DFT results

r²SCAN+rVV10 with HSE06 band edges gives a Zr(0001) contact to Ba₅Nb₄O₁₅(0001) (remark: this method failed a lab check: a barrier's change between two metals on one substrate) an n-type Schottky barrier height of 0.48 eV and a p-type Schottky barrier height of 3.62 eV.
r²SCAN+rVV10 predicts that C2/m NbAs2(20-1) on F-43m CdTe(110) (remark: this method failed a lab check: work of separation) has an ideal work of separation of 0.61 J/m².
r²SCAN+rVV10 predicts that Nb₄N₅(001) deposited on HgCdTe₂(100) [zincblende (110)] has a shortest distance across the interface of 2.77 Å and an interfacial dipole of -1.48 eV.
r²SCAN+rVV10 with HSE06 band edges gives a Ti(10-10) contact to Rb₂S₅(001) (remark: this method failed a lab check: a barrier's change between two metals on one substrate) an n-type Schottky barrier height of 1.19 eV and a p-type Schottky barrier height of 1.57 eV.
r²SCAN gives Ca₂In deposited on GaN(000-1) an interface energy E_int of 1.15 J/m².
r²SCAN+rVV10 predicts that Pd(111) deposited on Cr₂AlC(0001) has an ideal work of separation of 5.90 J/m², a shortest distance across the interface of 2.53 Å and a CPD of 0.73 eV.
r²SCAN with HSE06's opening gives a-SiO₂/largely crystalline HfO₂ with a layer of (W,Zr)O_x, W:Zr = 50:50, at 10.9×10¹⁴ cations/cm² (remark: a learned potential made the glass; this method failed its lab check) a theoretical slab energy gap (E_c − E_v) of 3.839 eV.
r²SCAN+rVV10 with HSE06 band edges gives a Ti₃Ge(110) contact to La₂SiO₅(100) (remark: this method failed a lab check: a barrier's change between two metals on one substrate) an n-type Schottky barrier height of 1.66 eV and a p-type Schottky barrier height of 4.58 eV.
r²SCAN+rVV10 gives Cu(111)/rutile-structured SnO₂(101) (remark: this method failed a lab check: a work of adhesion's change between two substrates) an ideal work of separation of 1.78 J/m², an interfacial work of adhesion (bounded above by 2γ of the metal) of 1.78 J/m² and a contact angle of 92 °.
r²SCAN gives Re deposited on BAs(001) an interface energy E_int of 1.38 J/m².
r²SCAN predicts that H as an interstitial at the interface of NiSi2(111) on Si(111), type B (0.49×10¹⁴ per cm²) (remark: another sort of site lies lower; an idealized interface; this method failed its lab check) has a dopant segregation energy (interface minus Si bulk) of -1.18 eV, a segregation energy E_seg from the NiSi₂ interior of -1.41 eV and a change in electron barrier height upon doping of -0.03 eV.
When Cu on SiO2 (amorphous) is measured, the Schottky barrier for electrons is 3.8 eV (film, metal Fermi level to SiO2 conduction band edge, MOS structure). r²SCAN+rVV10 with HSE06 band edges gives Cu(001)/SiO₂(0001) (quartz type) an n-type Schottky barrier height of 2.25 eV.
r²SCAN gives TaSi₂ deposited on Si(100), with Sb segregated at the interface an interface energy E_int of 1.61 J/m².
dielectric-dependent PBE0 predicts that a TaO₁.₈₂N₀.₄₅ gate dielectric on Si (remark: a learned potential made the glass; this method failed its lab check) has a theoretical forbidden gap width of the dielectric of 4.175 eV.
Experimentally, Pd on Ga2O3 (β) has a Schottky barrier for electrons of 1.27 eV (single crystal, (010) face, 300 K, internal photoemission). r²SCAN+rVV10 with HSE06 band edges gives Pd(001) on Ga2O3(01−12) (corundum structure) an n-type Schottky barrier height of 1.81 eV.
r²SCAN+rVV10 with HSE06 band edges gives a MoSi₂(001) contact to Sr₃GeO(010) (remark: this method failed a lab check: a barrier's change between two metals on one substrate) an n-type Schottky barrier height of 1.09 eV and a p-type Schottky barrier height of -0.43 eV.